{"compound": "tetragonal Al₄C₂SSe", "space_group": "I4̄, tetragonal", "method": "SOGGA", "computed band gap [eV]": 1.25}
{"compound": "orthorhombic Au₃Ag", "space_group": "Pmm2, orthorhombic", "method": "HSE06 hybrid DFT", "computed band gap [eV]": 0.00}
{"compound": "cubic Rb₂CoF₆", "space_group": "Fm3̄m, cubic", "method": "HSE06 hybrid DFT", "computed band gap [eV]": 2.27}
{"compound": "zinc-blende AlP", "space_group": "F-43m", "method": "GW (G₀W₀@PBE)", "computed band gap [eV]": 2.32, "measured": "band gap 2.5 eV (300 K)"}
{"compound": "monoclinic Hf₃ZrPd₄Ge₄", "space_group": "Cm, monoclinic", "system": "ε_[100] = -0.5%, uniaxial", "method": "DFT (PBEsol)", "computed band gap [eV]": 0.00}
{"compound": "orthorhombic TiNi₅", "space_group": "Cmmm, orthorhombic", "system": "biaxial ε∥ = -0.75%, (001) plane", "method": "HSE06 hybrid DFT", "computed band gap [eV]": 0.00}
{"compound": "monoclinic C₁₆H₁₁BrO", "space_group": "P2₁/c, monoclinic", "method": "HSE06+D3", "computed band gap [eV]": 2.70}
{"compound": "monoclinic In₂HfBr₂I₄", "space_group": "C2/m, monoclinic", "system": "+3% equibiaxial strain in (100), other strain components zero", "method": "DFT (PBEsol)", "computed band gap [eV]": 1.89}
{"compound": "cubic GdAu₂Mg", "space_group": "Fm3̄m, cubic", "method": "HSE06 hybrid DFT", "computed band gap [eV]": 0.00}
{"compound": "tetragonal Y₂SiMoO₈", "space_group": "I4̄, tetragonal", "method": "LDA+U", "computed band gap [eV]": 2.36}
{"compound": "monoclinic La₈Sb₂Te₄SeS", "space_group": "C2/m, monoclinic", "method": "DFT (PBEsol)", "computed band gap [eV]": 0.00}
{"compound": "triclinic Mg₂Hg₄Se₅S", "space_group": "P1, triclinic", "method": "HSE06 hybrid DFT", "computed band gap [eV]": 0.90}